Simulation summary

DFT-PBE run on CrMo3O12 (Pm) (remark: doubtful: it includes the strain energy of another functional's geometry) finished: formation energy = -1.76 eV atom⁻¹
MACE-MPA-0+D3(BJ) (machine-learned potential) run on ZnGa6SiN8 (Pm) finished: formation energy = -0.67 eV atom⁻¹